First-principles data

* CuAu-ordered InGaSb2 [P-4m2]: GGA-PBE excess enthalpy over a mechanical mixture of F4̄3m InSb and F4̄3m GaSb 15.18 meV atom⁻¹
* In3GaSb4 [P-43m]: GGA-PBEsol (remark: doubtful: it includes the strain energy of another functional's geometry) excess enthalpy over a mechanical mixture of F4̄3m InSb and F4̄3m GaSb 10.03 meV atom⁻¹